MnNiZn (space group No. 44) was studied in r2SCAN meta-GGA, where its net moment equals 1.44 μB per atom.
Within r2SCAN meta-GGA, CrSn2Se4 (space group Pbam) is found to have a net moment of 0.37 μB per atom.
V2Pd4Au3 (space group No. 12) was studied in r2SCAN meta-GGA, where its net moment equals 0.00 μB per atom.
Within r2SCAN meta-GGA, SrCuMnSe3 (space group No. 63) is found to have a net moment of 0.67 μB per atom.
Within r2SCAN meta-GGA, Hf2V3Fe (space group R-3m) is found to have a net moment of 0.11 μB per atom.
Within r2SCAN meta-GGA, MoFeAs2 (space group No. 26) is found to have a net moment of 0.58 μB per atom.
Within r2SCAN meta-GGA, La2MnNiSi4 (space group No. 38) is found to have a net moment of 0.00 μB per atom.
Ti2V2W3 (space group No. 166) was studied in r2SCAN meta-GGA, where its net moment equals 0.46 μB per atom.
Within r2SCAN+U, Sr3Mn2AmO8 (space group No. 38) is found to have a net moment of 0.93 μB per atom.
Cs3RbCa2F9 (space group P-3m1) was studied in r2SCAN meta-GGA, where its net moment equals 0.07 μB per atom.
Na3AmCl6 (space group R3) was studied in r2SCAN+rVV10, where its net moment equals 0.60 μB per atom.
KAmNb6Cl18 (space group No. 146) was studied in r2SCAN+rVV10, where its net moment equals 0.26 μB per atom.
Within r2SCAN+rVV10, Gd2AsCl2 (space group No. 164) is found to have a net moment of 0.00 μB per atom.
Within r2SCAN+U, Cs2USBr5 (space group No. 107) is found to have a net moment of 0.00 μB per atom.
Within r2SCAN meta-GGA, YCrGa5 (space group P4/mmm) is found to have a net moment of 0.42 μB per atom.
Within r2SCAN meta-GGA, Sc2CoIr (space group No. 123) is found to have a net moment of 0.00 μB per atom.
CaRhPd (space group No. 74) was studied in r2SCAN meta-GGA, where its net moment equals 0.07 μB per atom.
Within r2SCAN meta-GGA, RbHgPdF6 (space group C2) is found to have a net moment of 0.11 μB per atom.
Within r2SCAN meta-GGA, TiMn3Ga2C2 (space group No. 156) is found to have a net moment of 0.39 μB per atom.
Within r2SCAN+U, CaMn2(PO4)2 (space group No. 15) is found to have a net moment of 0.00 μB per atom.
TiTaIn2 (space group No. 123) was studied in r2SCAN meta-GGA, where its net moment equals 0.00 μB per atom.
CuTi3Sn2(PO4)6 (space group No. 1) was studied in r2SCAN+U, where its net moment equals 0.03 μB per atom.
ZrVAl6 (space group No. 123) was studied in r2SCAN meta-GGA, where its net moment equals 0.02 μB per atom.
RbNaHgF6 (space group No. 149) was studied in r2SCAN meta-GGA, where its net moment equals 0.22 μB per atom.